Calculated properties

| compound | symmetry | case | method | remark | formation energy [eV per atom] |
|---|---|---|---|---|---|
| YBi2Cu3O6 | C2/m, no. 12 | - | HSE06 | - | -1.4 |
| ZrPtZn | P-62m, no. 189 | - | SG4 | doubtful: it includes the strain energy of another functional's geometry | -0.8 |
| CoPd2Ni5 | R3m | - | LDA | doubtful: it includes the strain energy of another functional's geometry | 0.1 |
| Zr3RuLiZn | I4/mmm, no. 139 | - | r2SCAN | - | -0.3 |
| AlSiS3 | P-31m, no. 162 | - | r2SCAN | - | -0.9 |
| La2AgSn2 | P4/mbm | - | rMS-RPBEl | doubtful: it includes the strain energy of another functional's geometry | -0.7 |
| SiTeI | C2/m, no. 12 | - | rVV10 | - | -0.3 |
| KAlC2O6 | R-3 | - | MACE-MPA-0 (machine-learned potential) | - | -2.1 |
| Zr4N | Cmce | - | MS-B86bl | doubtful: it includes the strain energy of another functional's geometry | -0.7 |
| VIn4 | Im-3m | - | PBEsol | - | 0.1 |
| HfTi4W | Cmmm, no. 65 | - | HSE06 | - | 0.1 |
| La2Ni3PtSi2Ge2 | I212121 | - | r²SCAN+rVV10 | - | -0.8 |
| LiScSi2O6 pyroxene | C2/c, no. 15 | - | r2SCAN | - | -3.2 |
| TiMnS4 | P2/m, no. 10 | 2D sheet, 1 monolayer | r2SCAN | doubtful: it includes the strain energy of another functional's geometry | -1.1 |
| ScBi3S6 | P21/m | - | r2SCAN | doubtful: it includes the strain energy of another functional's geometry | -0.8 |
| Mo3VS2Se6 | Pm | - | MACE-MPA-0 (machine-learned potential) | doubtful: it includes the strain energy of another functional's geometry | -0.7 |
| Y8C3N | R-3m, no. 166 | - | r2SCAN | - | -0.7 |
| Li4SrBi2 | R-3m, no. 166 | - | LDA | doubtful: it includes the strain energy of another functional's geometry | -0.7 |
| Rb4Al3InGa2 | Imm2, no. 44 | - | r2SCAN | - | -0.1 |
| ordered TiTe2.5Se0.5 | Pm, no. 6 | - | rev-vdW-DF2 | - | -0.6 |
| SrPdZnGe2 | I-4m2, no. 119 | - | r²SCAN+SOC | - | -0.6 |
| Zn7HgSe2Te4S2 | P1, no. 1 | - | r2SCAN | doubtful: it includes the strain energy of another functional's geometry | -0.6 |
| ordered Sc2Te1.5Se1.5 | C2, no. 5 | - | HSE06 | - | -1.6 |
| Ru3Co2RhAl6 | Cmmm | - | PET-OMat-S (machine-learned potential) | - | -0.7 |
| Zr2WTiTe8 | C2/m, no. 12 | - | LDA | doubtful: it includes the strain energy of another functional's geometry | -0.6 |
| TiAu2Zn2 | Cmcm, no. 63 | - | r²SCAN+SOC | - | -0.3 |
| NbPtGe | Pnma, no. 62 | - | r²SCAN+SOC | doubtful: it includes the strain energy of another functional's geometry | -0.6 |
| Ti3Mn3Cr2 | R-3m, no. 166 | - | optB88-vdW | doubtful: it includes the strain energy of another functional's geometry | -0.2 |
| Y2TaNbN4O2 | Pm, no. 6 | - | PBEsol | - | -2.0 |
| La3RhSe2 | I4/mmm, no. 139 | - | HSE06 | doubtful: it includes the strain energy of another functional's geometry | -1.7 |
| Pt5PdNi6 | Immm, no. 71 | - | PET-OMat-S (machine-learned potential) | - | -0.1 |
| Al2B6P2Sb5As | Cm, no. 8 | - | r2SCAN | - | 0.3 |